First-principles data

* B$_2$Gd$_2$Ir$_5$Sn (P4/mbm): r²SCAN net magnetic moment μ 1.40 Bohr magnetons per atom
* As$_8$Ba$_4$Cr$_3$Ni$_5$ (C2): r²SCAN net magnetic moment μ 0.00 Bohr magnetons per atom
* CsCdI3 (Pnma): r²SCAN+rVV10 net magnetic moment μ 0.00 Bohr magnetons per atom
* CrO$_6$SbTi (P4$_2$nm): r²SCAN+U net magnetic moment μ 0.00 Bohr magnetons per atom
* MnN$_2$Th$_2$ (I4/mmm): r²SCAN+rVV10 net magnetic moment μ 0.00 Bohr magnetons per atom
* AlGaH$_4$Rb$_2$ (Pmma): r²SCAN net magnetic moment μ 0.00 Bohr magnetons per atom
* CrPReRu (I$\bar{4}$): r²SCAN net magnetic moment μ 0.00 Bohr magnetons per atom
* Br$_5$Cs$_2$Mn (P4/mmm): r²SCAN+U net magnetic moment μ 0.00 Bohr magnetons per atom
* LuO$_5$PSr (C2/c): r²SCAN+rVV10 net magnetic moment μ 0.00 Bohr magnetons per atom
* cesium fluoborate (Pnma): GGA-PBEsol net magnetic moment μ 0.00 Bohr magnetons per atom
* C$_{12}$N$_8$S$_2$ (Cmcm): r²SCAN+D4 net magnetic moment μ 0.00 Bohr magnetons per atom
* CoNiPd$_2$Sn$_4$ (P2/m): r²SCAN net magnetic moment μ 0.00 Bohr magnetons per atom
* NaNiBe12 (Fm-3c): r²SCAN+rVV10 net magnetic moment μ 0.00 Bohr magnetons per atom
* alpha-bismuth(I) iodide: HSE06+D3 net magnetic moment μ 0.00 Bohr magnetons per atom
* LaMg$_2$Zn$_4$ (P4/nmm): r²SCAN net magnetic moment μ 0.00 Bohr magnetons per atom
* Ag3Au5S4 (P2/m): GGA-PBEsol net magnetic moment μ 0.00 Bohr magnetons per atom